Simulation summary

| formula | symmetry | functional | elastic constant (C11) [GPa] | elastic constant (C12) [GPa] | elastic constant (C13) [GPa] | elastic constant (C22) [GPa] | elastic constant (C23) [GPa] | elastic constant (C33) [GPa] |
|---|---|---|---|---|---|---|---|---|
| NiMn5O12 | C2/m | r²SCAN+U+rVV10 | 378 | 71.0 | 20.8 | 378 | 20.8 | 47.7 |